Simulation summary

We ran HSE06 on N on O's site next to Ta on Hf's site in HfO2 (Pca21) (charge +1, spin 1/2, on the O site with 3 Hf at a mean 2.10 Å, about C1 symmetry, nucleus: Ta with 1 N at 2.00 Å and 6 O at 2.02 to 2.15 Å, part of the defect, 2.0 Å from the atom with the most spin) (remark: the electron may be partly the host's own) and found that its net spin on the atom (in its Voronoi cell) is -0.011 electrons, its net s spin on the atom (in its PAW sphere) is -0.020 electrons, its net d spin on the atom (in its PAW sphere) is -0.014 electrons and its net f spin on the atom (in its PAW sphere) is 0.005 electrons.

When vanadium (V, which isn't a vacancy) on Si's site in 4H-SiC (P63mc) (4H polytype, charge -1, spin 1, on the quasi-cubic site of Si, about C3v symmetry, nucleus: Si with 4 C at 1.84 to 1.90 Å, 3.09 Å from the atom with the most spin, mean of 6 alike) is calculated with DD-PBE0 on HSE06 geometries, the net spin on the atom (in its Voronoi cell) is 0.010 electrons.